Calculated properties

formula & symmetry & case & method & remark & result \\
\hline
bare TiN(100) slab & - & reaction [C4H9S]* + MoOF4 → F* + [C4H9S]MoOF3* at a full inhibitor layer of butanethiol (bound by BuSH → C4H9S* + ½ H2; 5.6 per nm²), less one molecule per cell,, 1.78 nm² cell & optB88-vdW//r2SCAN+rVV10 & not checked against measurements; in the adsorbed product the ligand only bridges to the surface; the reference layer relaxed to a lower form & reaction energy (from the separated reactants to the adsorbed products) -1.69 eV \\
α-Al$_2$O$_3$ & R-3c & N–H defect pair (N$_{O}$–H$_{i}$), charge +1, spin 1/2, about C1 symmetry, nucleus: O with 4 Al at 1.86 to 2.00 Å, 2.68 Å from the atom with the most spin & HSE06 hybrid DFT & - & principal ¹⁷O hyperfine value (smallest in size) 0.94 MHz; principal ¹⁷O hyperfine value (middle in size) 1.00 MHz; principal ¹⁷O hyperfine value (largest in size) -18.9 MHz; core-polarization part of the isotropic ¹⁷O hyperfine coupling 5.25 MHz \\